Computed values

PBEsol gives the (10-10) surface of hexagonal LaPd2Ga (P63/mmc) (t_film = 7.6 Å) a WF of 3.44 eV. r2SCAN+D3(BJ) predicts that the (110) surface of half-Heusler TaIrGe (t_film = 8.4 Å) has a WF of 4.43 eV. r²SCAN gives a thin (10-11)-oriented layer of CoPt4 (parent-cubic {733} orientation, thickness of about 7 Å, with replacement of the outermost platinum by palladium) a WF of 5.17 eV. r²SCAN predicts that the (11-20) surface of Mg4IrPtIn2 (P-6m2) (4.6 Å film) has a WF of 3.79 eV.